Calculated properties

Crystal & Symmetry & Case & Theory & Remark & Result \\
\hline
CaCu2Al & R-3m & - & PBEsol & - & wavenumber of the lowest-lying optical phonon at the Brillouin zone centre (negative if imaginary) 115.8 cm-1 \\
V$_{2}$Ti$_{3}$Si$_{4}$ & No. 14 & - & PET-OMAD-S (machine-learned potential) & - & wavenumber of the lowest-lying optical phonon at the Brillouin zone centre (negative if imaginary) 138.5 cm-1 \\
Nb$_{5}$Pd & No. 123 & - & PET-OMAD-S (machine-learned potential) & - & wavenumber of the lowest-lying optical phonon at the Brillouin zone centre (negative if imaginary) 65.58 cm-1 \\
Rh$_{4}$Zn$_{3}$As & No. 139 & - & PET-MAD-S 1.6 (machine-learned potential) & - & wavenumber of the lowest-lying optical phonon at the Brillouin zone centre (negative if imaginary) 104.1 cm-1 \\
Ti$_{6}$CdSn & No. 25 & - & PET-OMAD-S (machine-learned potential) & - & wavenumber of the lowest-lying optical phonon at the Brillouin zone centre (negative if imaginary) 79.78 cm-1 \\
Au8Ba2Bi3Sb & Pm & - & PET-MAD-S 1.6 (machine-learned potential) & doubtful: it relaxed to a cell whose proportions differ from the given one's by over 8% & wavenumber of the lowest-lying optical phonon at the Brillouin zone centre (negative if imaginary) 18.49 cm-1 \\
YZrN$_{2}$ & No. 123 & - & PET-OMat-S (machine-learned potential) & - & wavenumber of the lowest-lying optical phonon at the Brillouin zone centre (negative if imaginary) 195.7 cm-1 \\
Mg$_{4}$CdBeS$_{6}$ & No. 10 & - & PBEsol & - & wavenumber of the lowest-lying optical phonon at the Brillouin zone centre (negative if imaginary) -243.3 cm-1; average high-frequency dielectric constant 6.533; direction-averaged n(0) 2.556 \\
VRh$_{2}$ & No. 139 & - & PBEsol & - & wavenumber of the lowest-lying optical phonon at the Brillouin zone centre (negative if imaginary) 112.2 cm-1 \\
Hf$_{3}$Nb$_{2}$Pt & No. 65 & - & SevenNet-l3i5 (machine-learned potential) & - & wavenumber of the lowest-lying optical phonon at the Brillouin zone centre (negative if imaginary) 36.28 cm-1 \\
MgZnSiAl2 & I4mm & - & PET-OMAD-S (machine-learned potential) & - & wavenumber of the lowest-lying optical phonon at the Brillouin zone centre (negative if imaginary) 85.97 cm-1 \\
ordered In$_{0.5}$Ga$_{0.5}$As & No. 156 & on the lattice of InGaSb2 & vdW-DF2 & - & wavenumber of the lowest-lying optical phonon at the Brillouin zone centre (negative if imaginary) 45.31 cm-1 \\
Ba$_{2}$HfNbSe$_{6}$ & No. 123 & - & MACE-MPA-0 (machine-learned potential) & - & wavenumber of the lowest-lying optical phonon at the Brillouin zone centre (negative if imaginary) -73.43 cm-1 \\
CuGePS & R3m & - & HSE06 & - & wavenumber of the lowest-lying optical phonon at the Brillouin zone centre (negative if imaginary) 76.80 cm-1 \\
CF2OS & P21/c & - & r²SCAN+D3(BJ) & - & wavenumber of the lowest-lying optical phonon at the Brillouin zone centre (negative if imaginary) 31.23 cm-1; average high-frequency dielectric constant 2.333; direction-averaged n(0) 1.527 \\
YPd$_{2}$In$_{3}$ & No. 191 & - & HSE06 & - & wavenumber of the lowest-lying optical phonon at the Brillouin zone centre (negative if imaginary) -38.12 cm-1 \\